Calculated properties

formula  system  theory  remark  ΔE$_B$(O 1s, initial state) with respect to the pristine-film O average [eV]  O 1s BE shift (initial state only, same atom, defective minus pristine) [eV]
amorphous oxide with a metal composition of In:Ga:Zn = 1:1:4  O atom (bonded to 1 Ga and 3 Zn; 2.86 Å from the defect) at an O vacancy (charge +2; the missing O was bonded to 1 In and 3 Zn; nearest metals Zn at 1.9 Å, Zn at 2.1 Å, In at 2.2 Å, Zn at 2.5 Å and Zn at 3.6 Å)  DFT-r2SCAN  not checked against measurements; a learned potential made the glass; without the cell's charged background, about 0.2 eV higher per unit of positive charge; with the core hole its sign may differ  0.80  0.51
amorphous InGaZnO$_4$ with a low mass density of 4.75 g cm⁻³  O atom (bonded to 2 In and 1 Ga; 3.17 Å from the defect) at an O vacancy holding one H (charge +1; as H on metal; the missing O was bonded to 1 In, 2 Ga and 1 Zn; nearest metals Ga at 1.9 Å, Ga at 2.2 Å, In at 2.3 Å, Zn at 2.5 Å and Ga at 3.0 Å)  DFT-r2SCAN  not checked against measurements; a learned potential made the glass; without the cell's charged background, about 0.2 eV higher per unit of positive charge; with the core hole its sign may differ  0.32  0.17
amorphous In-Ga-Zn oxide (In:Ga:Zn = 2:1:3)  O atom (bonded to 1 In and 3 Zn; 3.27 Å from the defect) at an O vacancy holding one H (charge -1; as H on metal; the missing O was bonded to 1 In and 2 Zn; nearest metals Zn at 1.9 Å, Zn at 2.2 Å, In at 2.4 Å, In at 2.8 Å and Zn at 3.1 Å)  DFT-r2SCAN  not checked against measurements; a learned potential made the glass; it may ionize in a larger cell; metals trap two of the electrons, and in HSE06 such forms are almost never as stable as charge +1; without the cell's charged background, about 0.2 eV higher per unit of positive charge; with the core hole its sign may differ  0.09  0.10
a-InZnO (In:Zn = 2:1)  O atom (of a hydroxyl; neighbours In at 2.14 Å (which has 6 O), In at 2.17 Å (6 O); H at 0.976 Å; 0.98 Å from the defect) at interstitial H (charge -1; as a hydroxyl; nearest metals In at 2.5 Å, In at 2.8 Å, In at 2.8 Å, In at 3.1 Å and In at 3.4 Å)  DFT-r2SCAN  not checked against measurements; a learned potential made the glass; metals trap two of the electrons, and in HSE06 such forms are almost never as stable as charge +1; includes a lasting rearrangement of the glass; without the cell's charged background, about 0.2 eV higher per unit of positive charge; with the core hole its sign may differ  -0.08  0.37
a-GaZnO (Ga:Zn = 2:1)  O atom (bonded to 2 Ga and 1 Zn; 2.60 Å from the defect) at an O vacancy holding one H (charge -1; as H on metal; the missing O was bonded to 3 Ga; nearest metals Ga at 1.9 Å, Ga at 1.9 Å, Ga at 2.3 Å, Zn at 3.2 Å and Ga at 3.3 Å)  DFT-r2SCAN  not checked against measurements; a learned potential made the glass; metals trap two of the electrons, and in HSE06 such forms are almost never as stable as charge +1; without the cell's charged background, about 0.2 eV higher per unit of positive charge; with the core hole its sign may differ  0.01  -0.08
a-InZnO (In:Zn = 1:1)  O atom (bonded to 4 In; 3.35 Å from the defect) at interstitial H (charge -1; as H on metal; nearest metals In at 1.7 Å, In at 1.9 Å, In at 2.7 Å, In at 2.8 Å and In at 3.4 Å)  DFT-r2SCAN  not checked against measurements; a learned potential made the glass; usually not the lowest form at this charge; without the cell's charged background, about 0.2 eV higher per unit of positive charge; with the core hole its sign may differ  0.53  -0.11
amorphous In-Ga-Zn oxide (In:Ga:Zn = 1:2:1)  O atom (bonded to 1 In, 1 Ga and 1 Zn; 3.64 Å from the defect) at an O vacancy holding one H (charge -1; as H on metal; the missing O was bonded to 1 In and 2 Ga; nearest metals In at 1.6 Å, Ga at 1.7 Å, Ga at 2.0 Å, Zn at 3.4 Å and In at 3.8 Å)  DFT-r2SCAN  not checked against measurements; a learned potential made the glass; metals trap two of the electrons, and in HSE06 such forms are almost never as stable as charge +1; without the cell's charged background, about 0.2 eV higher per unit of positive charge; with the core hole its sign may differ  -0.66  -0.15
amorphous oxide with a metal composition of In:Ga:Zn = 4:1:1  O atom (bonded to 3 In and 1 Zn; 3.47 Å from the defect) at interstitial H (charge -1; as H on metal; nearest metals Zn at 1.8 Å, In at 1.8 Å, In at 2.8 Å, Ga at 2.9 Å and In at 3.0 Å)  DFT-r2SCAN  not checked against measurements; a learned potential made the glass; usually not the lowest form at this charge; without the cell's charged background, about 0.2 eV higher per unit of positive charge; with the core hole its sign may differ  0.13  -0.03
amorphous oxide with a metal composition of In:Ga:Zn = 2:1:1  O atom (bonded to 2 In and 1 Ga; 2.79 Å from the defect) at interstitial H (charge -1; as H on metal; nearest metals Ga at 1.8 Å, In at 2.0 Å, Zn at 2.5 Å, In at 3.1 Å and Ga at 3.2 Å)  DFT-r2SCAN  not checked against measurements; a learned potential made the glass; usually not the lowest form at this charge; without the cell's charged background, about 0.2 eV higher per unit of positive charge; with the core hole its sign may differ  0.02  -0.08
amorphous In-Ga-Zn oxide (In:Ga:Zn = 1:3:2)  O atom (bonded to 3 Ga; 3.34 Å from the defect) at an O vacancy (charge +2; the missing O was bonded to 1 In, 1 Ga and 1 Zn; nearest metals Zn at 2.4 Å, In at 2.9 Å, Ga at 3.2 Å, Ga at 3.3 Å and Ga at 3.4 Å)  DFT-r2SCAN  not checked against measurements; a learned potential made the glass; without the cell's charged background, about 0.2 eV higher per unit of positive charge; with the core hole its sign may differ  0.11  -0.22
amorphous oxide with a metal composition of In:Ga:Zn = 10:1:1  O atom (bonded to 3 In and 1 Zn; 3.20 Å from the defect) at an O vacancy holding two H (charge +2; as one H on metal and a hydroxyl; the missing O was bonded to 2 In, 1 Ga and 1 Zn; nearest metals In at 2.1 Å, Zn at 2.2 Å, In at 2.2 Å, Ga at 2.4 Å and Ga at 3.7 Å)  DFT-r2SCAN  not checked against measurements; a learned potential made the glass; without the cell's charged background, about 0.2 eV higher per unit of positive charge; with the core hole its sign may differ  0.11  0.34
a-InGaO (In:Ga = 1:1)  O atom (bonded to 1 In and 2 Ga; 3.00 Å from the defect) at an O vacancy holding one H (charge +1; as H on metal; the missing O was bonded to 1 In and 2 Ga; nearest metals Ga at 1.8 Å, Ga at 2.2 Å, In at 2.5 Å, Ga at 2.8 Å and In at 3.6 Å)  DFT-r2SCAN  not checked against measurements; a learned potential made the glass; without the cell's charged background, about 0.2 eV higher per unit of positive charge; with the core hole its sign may differ  -0.14  -0.12